{"formula": "calcium-ferrite-type CaGa2O4", "sg": "Pnma", "xc": "r²SCAN", "wavenumber of the most intense Raman band [cm^-1]": 636, "area % of the strongest Raman peak": 25, "differential Raman cross section per unit volume of the strongest line [×10⁻⁹ per cm per sr]": 21, "total Raman efficiency S_tot [×10⁻⁹ per cm per sr]": 83, "isotropic average of the electronic dielectric tensor": 3.96}
{"formula": "zinc-blende AlP", "sg": "F-43m", "xc": "r²SCAN", "highest lattice vibrational frequency [cm^-1]": 500, "highest zone-center longitudinal optical phonon frequency [cm^-1]": 500, "phonon band center [cm^-1]": 308, "Θ_D from the first moment of the phonon DOS [K]": 592, "width of the widest forbidden frequency range between phonon bands [cm^-1]": 0, "zero-point vibrational energy [meV atom⁻¹]": 57.4, "experiment": "zone-centre LO phonon = 62.1 meV (zincblende), Debye temperature = 687 K (300 K)"}
{"formula": "CoFeTa4O12", "sg": "Cmmm, No. 65", "case": "for T = 300 K", "xc": "r2SCAN+U", "median free path of the heat carriers [nm]": 23, "median speed of heat-carrying phonons [km s⁻¹]": 2.7, "median τ_ph (heat carriers) [ps]": 6.9}
{"formula": "CaZrV2O8", "sg": "I-4m2, No. 119", "case": "p-type carriers", "xc": "HSE06+SOC", "absolute Seebeck coefficient S(T = 900 K) at doping level N = 1e+18 cm⁻³ [uV/K]": 853, "absolute Seebeck coefficient S(T = 900 K) at doping level N = 1e+19 cm⁻³ [uV/K]": 655, "absolute Seebeck coefficient S(T = 900 K) at doping level N = 1e+20 cm⁻³ [uV/K]": 457, "absolute Seebeck coefficient S(T = 900 K) at doping level N = 1e+21 cm⁻³ [uV/K]": 263}
{"formula": "MoSI", "sg": "F-43m, No. 216", "case": "for T = 600 K", "xc": "r²SCAN", "upper cut-off frequency enclosing 50% of the integrated spectral thermal conductivity κ(ω) for 100 nm grains [cm^-1]": 51, "upper cut-off frequency enclosing 90% of the integrated spectral thermal conductivity κ(ω) for 100 nm grains [cm^-1]": 89}
{"formula": "BiInO3", "sg": "R-3, No. 148", "case": "for T = 300 K", "xc": "r²SCAN", "phononic part of the thermal conductivity for heat flow along the crystallographic a axis [W/mK]": 3.4, "lattice thermal conductivity along the b axis [W/mK]": 3.4, "lattice thermal conductivity κ_l in the c direction [W/mK]": 2.6}
{"formula": "CaVSbO6", "sg": "P-31c, No. 163", "case": "conduction-band electrons", "xc": "r2SCAN+SOC", "peak thermoelectric power factor per relaxation time at 300 K [×10¹⁰ W/(m K² s)]": 8.7, "peak thermoelectric power factor per relaxation time at 600 K [×10¹⁰ W/(m K² s)]": 16, "peak thermoelectric power factor per relaxation time at 900 K [×10¹⁰ W/(m K² s)]": 21}
{"formula": "orthorhombic TlBr", "xc": "r2SCAN+rVV10", "average self-force constant of Tl [N/m]": 27, "average self-force constant of Br [N/m]": 29}
{"formula": "half-Heusler TiNiSn", "case": "p-type carriers", "xc": "HSE06+SOC", "absolute Seebeck coefficient S(T = 900 K) at doping level N = 1e+18 cm⁻³ [uV/K]": -90, "absolute Seebeck coefficient S(T = 900 K) at doping level N = 1e+19 cm⁻³ [uV/K]": 105, "absolute Seebeck coefficient S(T = 900 K) at doping level N = 1e+20 cm⁻³ [uV/K]": 366, "absolute Seebeck coefficient S(T = 900 K) at doping level N = 1e+21 cm⁻³ [uV/K]": 191}
{"formula": "CrIrF6", "sg": "R-3, No. 148", "case": "for T = 300 K", "xc": "r2SCAN+U", "ω at 50% κ_ph accumulation [cm^-1]": 66, "ω at 90% κ_ph accumulation [cm^-1]": 134}
{"formula": "Dion–Jacobson layered perovskite CsBiNb2O7", "case": "for T = 300 K", "xc": "r²SCAN", "lattice thermal conductivity κ_L [W/mK]": 1.9, "lattice thermal conductivity κ_pure of isotopically pure material [W/mK]": 1.9, "phonon thermal conductivity for a grain size of 100 nm [W/mK]": 1.5, "lattice component of thermal diffusivity [mm²/s]": 0.88, "isochoric heat capacity Cv [MJ/(m³ K)]": 2.12, "anharmonic linewidth/frequency (heat-capacity-weighted, %)": 4.2}
{"formula": "EuIr4In2Ge4", "sg": "I-42m, No. 121", "case": "for T = 300 K", "xc": "r²SCAN", "third-order force as a percentage of the second-order force for classical thermal displacements": 16, "four-phonon scattering as a percentage of all scattering of heat-carrying phonons": 4, "percentage contribution of tunneling to thermal conductivity": 5}